First-principles data

| formula | space group | system | experimental value | method | remark | result |
|---|---|---|---|---|---|---|
| GdPt₂Ge₂(100) surface | P4/nmm | thickness t = 8.5 Å | - | PBEsol | - | nearest-neighbor distance averaged over all atoms 2.570 Å; vertical distance between the film's topmost and bottommost nuclei 6.875 Å; smallest interatomic separation 2.412 Å |
| Mg₃Pd₂Ag₃ | P6̄2m | neutral magnesium-site vacancy (V(Mg)), 24-atom cell, μi = μi(pure element) | - | r2SCAN+rVV10 | - | E_form 2.01 eV |
| Cs₂LiIrBr₆(112̄0) surface | P3̄m1 | thickness t = 14.9 Å | - | HISS | - | calculated bandgap energy 3.72 eV |
| HfZr₂Ti₄N₇ | R3m | - | - | MGGAC | - | density of states N(E) averaged over approximately EF ± 0.4 eV 0.376 states/eV per atom |
| Ba₃Pb₅O₈ | I4mm | - | - | PBEsol+D3 | doubtful: it includes the strain energy of another functional's geometry | energy relative to the composition-weighted average of PbO and BaO in their P4/nmm forms -26.19 meV per atom |
| ordered PbHf₀.₅Zr₂.₅O₇ | Pm | - | - | HSE06 | - | calculated bandgap energy 4.25 eV |
| Zr₂Pt₃PdSi₄ | P4̄m2 | neutral palladium self-interstitial (Pdᵢ), 40-atom cell, μi = μi(pure element) | - | PBEsol | - | E_form 2.04 eV |
| ordered Y₃GeSe₁.₅S₀.₅ | P1̄ | neutral yttrium-site vacancy (V(Y)) (next to 3 Ge and 3 Se), 36-atom cell, μi = μi(pure element) | - | HSE06 | doubtful: it includes the strain energy of another functional's geometry | E_form 3.79 eV |
| TaMn₂B₄(010) surface | Immm | thickness t = 7.8 Å | - | r2SCAN | doubtful: it includes the strain energy of another functional's geometry | E_surf 3.48 J m⁻² |
| Hf₃Se₄Te₂ | P3m1 | neutral tellurium-site vacancy (V(Te)) (site 2 of 2), periodic cell with 36 atoms | - | rVV10 | - | density of states N(E) averaged over approximately EF ± 0.4 eV 0.306 states/eV per atom |
| Cr2NbMoN4 | P3m1 | C substituting for N (next to 3 Cr and 3 Nb), 1 in 16 | - | AM05 | doubtful: it includes the strain energy of another functional's geometry | substitutional energy 1.59 eV |
| Ca₃N₂(100) surface | C2/m | thickness t = 4.9 Å | bulk Ca3N2 (α, anti-bixbyite, Ia-3): band gap = 1.55 eV | PBEsol | doubtful: the gap is so narrow that the bands may be crossed or inverted | calculated minimum direct band gap 0.461 eV |